Computed values

| Crystal | Symmetry | System | Functional | Remark | Result |
|---|---|---|---|---|---|
| HfZrO4 | Pc | Sc on Hf's site, polar orthorhombic phase, Hf and Zr in alternate (001) planes, charge +1, spin 1, about C1 symmetry, nucleus: Hf with 7 O at 2.02 to 2.25 Å, 2.25 Å from the atom with the most spin | DD-PBE0 on HSE06 geometries | a lower, rearranged state exists; the isotropic part lacks core polarization | isotropic ¹⁷⁷Hf hyperfine coupling a -7.50 MHz; axial ¹⁷⁷Hf hyperfine coupling b (A∥ = a + 2b) 0.35 MHz |
| unmodified AlN (10-10) surface | - | ordered monolayer of the sulfonic acid C8H18O3S (R-SO3H → RSO3* + H*, R = octyl, H* on a surface anion), grafting density 2.59 molecules/nm², 2 per simulation cell | optB88-vdW on rev-vdW-DF2 geometries | not checked against measurements | reaction energy per molecule (from the uncoated surface and the gas, negative if favourable) -5.87 eV |
| amorphous In-Zn-O with In:Zn = 5:1 | - | O atom (bonded to 3 In and 1 Zn; 3.83 Å from the defect) at interstitial H (charge +1; as a hydroxyl; nearest metals In at 2.5 Å, In at 2.6 Å, In at 2.7 Å, In at 2.8 Å and In at 3.2 Å) | HSE06 on r2SCAN geometries | such values missed their lab check; a learned potential made the glass | quadrupole coupling C_Q of ¹⁷O 2.99 MHz |
| SiC | F-43m | Fe on Si's site at the C core of the Lomer edge dislocation, Burgers vector 1/2⟨110⟩, line along ⟨110⟩, glide plane (001), core structure: 5/7 ring, one defect per 12.3 Å of line | HSE06 on r2SCAN geometries | the same calculation in r2SCAN missed its lab check in Si; the crystal between the cell's cores is strongly sheared | binding energy to the dislocation (positive if they attract, charge -1) 1.50 eV; binding energy to the dislocation (positive if they attract, charge +1) 1.31 eV |
| clean Ir(111) | - | ordered monolayer of the phosphonic acid C12H24F3O3P (R-PO(OH)2 → RPO3H* + ½ H2, R = 12,12,12-trifluorododecyl), grafting density 4.49 molecules/nm², 2 per simulation cell | BEEF-vdW on rev-vdW-DF2 geometries | not checked against measurements; a thicker slab probably binds a little more strongly | reaction energy per molecule (from the uncoated surface and the gas, negative if favourable) -1.61 eV |
| bare amorphous Al2O3 substrate | - | surface O atom (bonded to 2 Al, and to In of the adsorbate; 0.5 Å below the adsorbate-free surface's top heavy atom) beside intact adsorbed InMe3, surface coverage 0.90 nm⁻² | r2SCAN+rVV10 | one small patch, and a learned potential made the glass; partly dissociated, with a bond stretched by over 18%; at best metastable, as a reacted form is lower | shortest bond length O-Al 1.75 Å; longest bond length O-Al 1.81 Å; bond length O-In (to the adsorbate) 2.19 Å |
| interstitial hydrogen close to the interface between SiO2 and GaN(1-100) | - | on the a-SiO2 side, 2.1 Å from interface 1, bonds: 1 O at charge +1, 1 Ga at charge -1 | HSE06 | one site in one model; one charge is only metastable; the H stays a proton, with its electrons on the stack's own atoms; its depth differs with its charge; this method missed its lab check; includes rebonding | vertical level above valence band of GaN (charge -1 to 0) 0.48 eV; relaxation energy after the vertical transition (charge -1 to 0) 2.90 eV; mass-weighted displacement ΔQ between the charge states (0/-1) 16.6 amu^½ Å |
| β-Si3N4(0001) with 6.0 NH2 and 6.0 NH per nm² | - | etch step (*N)2(*NH)Hf(NH2) + HF(g) → (*N)2(*NH)HfF + NH3(g) (HF replacing NH2; Hf in place of the reacting Si atom; the site also has a dative bond to *NH), 1.50 nm² cell | r2SCAN+rVV10 | the saddle covers only a later part of the step; the saddle may be that of another motion | Hf-F distance at the transition state (a bond that the reaction forms) 1.98 Å; N-H distance at the transition state (a bond that the reaction forms) 1.02 Å; F-H distance at the transition state (a bond that the reaction breaks) 1.90 Å; Hf-N distance at the transition state (a bond that the reaction breaks) 3.57 Å |
| HfN | Fm-3m | dissolved Zr, rich limits set by the pure elements or spontaneous vacancies, ignoring other compounds | r2SCAN | this method missed its lab check | equilibrium activation energy of diffusion by Hf vacancies, from its most stable site (Hf-rich) 5.63 eV; equilibrium activation energy of diffusion by Hf vacancies, from its most stable site (N-rich) 4.75 eV |
| α-cristobalite SiO2(101) with 4.9 single silanols per nm² | - | reaction O-Ti(OtBu)3* + H2O → O-Ti(OH)(OtBu)2* + tBuOH (co-reactant's ligand exchange; following O-H* + Ti(OtBu)4 → O-Ti(OtBu)3* + tBuOH; the grafted Ti is bonded to one O of the surface), 1.63 nm² cell | transition-state theory on rev-vdW-DF2//r2SCAN+rVV10 | r2SCAN+rVV10 missed its lab check on barriers; a higher saddle may lie on the way; the products lie above the transition state | log10 of the rate constant of crossing the barrier in s⁻¹ (from the adsorbed state, 300 °C) 7.5; log10 of the rate constant of crossing the barrier in s⁻¹ (from the adsorbed state, 400 °C) 8.2 |
| amorphous mixed oxide of indium, gallium and zinc in the atomic proportions 1:1:4 | - | O atom (bonded to 1 Ga and 2 Zn; 2.98 Å from the defect) at an O vacancy (charge 0; the missing O was bonded to 1 In and 2 Zn; nearest metals Zn at 1.6 Å, Zn at 1.7 Å, In at 1.8 Å, Zn at 2.8 Å and In at 3.0 Å) | LAK on r2SCAN geometries | such values missed their lab check; a learned potential made the glass | quadrupole coupling C_Q of ¹⁷O 4.08 MHz |
| amorphous In-Zn-O with In:Zn = 1:5 | - | O atom (bonded to 2 In and 2 Zn; 3.71 Å from the defect) at an O vacancy (charge 0; the missing O was bonded to 2 In and 2 Zn; nearest metals Zn at 1.7 Å, In at 1.9 Å, In at 2.3 Å, Zn at 2.3 Å and Zn at 2.9 Å) | r2SCAN | not checked against measurements; a learned potential made the glass; it may ionize in a larger cell; with the core hole its sign may differ | initial-state O 1s binding-energy shift (relative to its element's mean in the defect-free film) -0.23 eV; initial-state O 1s binding-energy shift (relative to the same atom without the defect) 0.10 eV |
| NiSi | No. 62 | one excess Na atom, on a Ni site, having kicked out the Ni atom | r2SCAN | - | Bader charge of Na 0.74 e; magnetic moment of Na 0 μB; relaxation volume 23.9 Å³; shortest Na-Si distance 2.49 Å; shortest Na-Ni distance 2.53 Å |
| MgO | No. 225 | B-Sc pair (B_{Mg}–Sc_{Mg}), charge +1, spin 1/2, about Cs symmetry, nucleus: B with 3 O at 1.53 to 1.54 Å and 3 Mg at 2.53 Å, part of the defect and with the most spin | HSE06 | in a test radical the isotropic part was over 25% off the all-electron value | isotropic ¹¹B hyperfine coupling a 641 MHz; axial ¹¹B hyperfine coupling b (A∥ = a + 2b) 37.9 MHz |
| the transition state for diffusion of P into the Pt(111) surface | - | 2.1 P atoms/nm², between its most stable site on the surface and that up to 2.15 Å deep | rev-vdW-DF2 | the highest saddle may be that of a move along the surface | vibrational frequency of P in the fixed host (lower of two modes across the path) 360 cm⁻¹; vibrational frequency of P in the fixed host (higher of two modes across the path) 493 cm⁻¹ |
| hydroxylated m-HfO2(-111) surface (OH coverage: 2.3 nm⁻² terminal, 2.3 nm⁻² bridging) | - | band of the bend of OH bonded to two Hf (the higher in wavenumber of 2 such; one mode per cell) at the reacting site before the step O-MoF5* + H2O → O-MoF4(OH)* + HF (earlier: MoF6 binds at O-H and loses F as HF), 1.3 nm² per periodic cell | r2SCAN+rVV10 | not checked against measurements; other bonds also changed, which the equation doesn't show | infrared intensity (per cell, field normal to the surface) 10 km/mol |